Simulation summary

Q: What does HSE06 hybrid DFT give for AgPt intermetallic in P4/nmm, tetragonal (on the lattice of RuPt)?
A: The density of states within about 0.2 eV of the Fermi level is 0.387 states/eV per atom and the mean Fermi velocity is 8.536 10⁵ m/s.

Q: What does SevenNet-l3i5 (machine-learned potential) give for TiNb5 intermetallic in Cmmm, orthorhombic (remark: doubtful: it relaxed to a cell whose proportions differ from the given one's by over 8%; without LO-TO splitting)?
A: The highest zone-center phonon is 201 cm-1.